Calculations on GaBiO4 [Cmmm] with DFT-PBEsol yield a volume of 11.9 Å³/atom.